Calculated properties

We ran optPBE-vdW on In$_{3}$Ga$_{2}$PAs$_{4}$ (space group Cm) (remark: doubtful: it includes the strain energy of another functional's geometry) and found that its formation energy per atom is -0.2 eV per atom.